G0W0 with spin-orbit coupling gives BaPb2Cl6 (P-6) a theoretical energy band gap of 4.9 eV.
r2SCAN gives the iron telluride FeTe (I-4m2, no. 119) a formation energy from the elements of 0.0 eV/atom.